DFT results

formula & system & functional & remark & shortest bond length Al-O [Å] & longest bond length Al-O [Å] \\
\hline
hydroxylated α-Al2O3(0001), with 15.3 bridging OH per nm² & surface Al atom (bonded to 5 O; 1.4 Å below the adsorbate-free surface's top heavy atom) beside intact adsorbed WOCl4, coverage 0.73 per nm² & r2SCAN+rVV10 & a bond of the surface opens & 1.78 & 1.91 \\